* In3Al2F9 (P63/m): hybrid DFT (HSE06) computed direct band gap 4.88 eV
* Nb4Hf3N8 (P6_3/mmc, no. 194), (11-22) slab: DFT (r2SCAN) E_surf 2.43 J m⁻²
* Sr2C3 (C2/m), C vacancy: the study of a defect in DD-RSH-CAM (with r²SCAN+rVV10's lattice and size correction) EC − ED (DD-RSH-CAM) 0.38 eV, distance of the deepest V_C defect level from a band edge, calculated with DD-RSH-CAM 0.78 eV
* PtHfO4 (Cmmm), (010) surface, on: cation: DFT (r2SCAN) NH3 adsorption energy (ΔE_ads) at a cationic metal or metalloid center -1.49 eV